Calculated properties

* VCo4Ni3Al18 (Cm): DFT (PBE) calculated E_CBM − E_VBM over the mesh k-points only (may exceed the true E_g, taken as 0 if below 0.1 eV) 0.00 eV
* Sr2CoTeO6 (P21/c): r2SCAN meta-GGA calculated E_CBM − E_VBM over the mesh k-points only (may exceed the true E_g, taken as 0 if below 0.1 eV) 1.31 eV
* K2Bi2Cr2O7 (C2/m): r2SCAN meta-GGA calculated E_CBM − E_VBM over the mesh k-points only (may exceed the true E_g, taken as 0 if below 0.1 eV) 0.58 eV
* Cr2TeO6 (P42/mnm): PBE+U calculated E_CBM − E_VBM over the mesh k-points only (may exceed the true E_g, taken as 0 if below 0.1 eV) 2.02 eV
* Mn4O3F5 (Imm2): r2SCAN meta-GGA calculated E_CBM − E_VBM over the mesh k-points only (may exceed the true E_g, taken as 0 if below 0.1 eV) 0.00 eV
* Ca4Cr2O7 (Cmce): r2SCAN meta-GGA calculated E_CBM − E_VBM over the mesh k-points only (may exceed the true E_g, taken as 0 if below 0.1 eV) 1.12 eV
* Li3Mn3AgO6 (P1): PBE+U calculated E_CBM − E_VBM over the mesh k-points only (may exceed the true E_g, taken as 0 if below 0.1 eV) 0.72 eV
* Fe2CoZn7O10 (P1): r2SCAN meta-GGA calculated E_CBM − E_VBM over the mesh k-points only (may exceed the true E_g, taken as 0 if below 0.1 eV) 0.00 eV
* Co3Mn4O6F6 (I-43m): PBE+U calculated E_CBM − E_VBM over the mesh k-points only (may exceed the true E_g, taken as 0 if below 0.1 eV) 0.00 eV
* MnSbO2F2 (C2/c): PBE+U calculated E_CBM − E_VBM over the mesh k-points only (may exceed the true E_g, taken as 0 if below 0.1 eV) 0.62 eV
* MnVFeO4 (C2/c): PBE+U calculated E_CBM − E_VBM over the mesh k-points only (may exceed the true E_g, taken as 0 if below 0.1 eV) 0.86 eV
* EuPt4In4 (P6_3/mmc): PBE+U calculated E_CBM − E_VBM over the mesh k-points only (may exceed the true E_g, taken as 0 if below 0.1 eV) 0.00 eV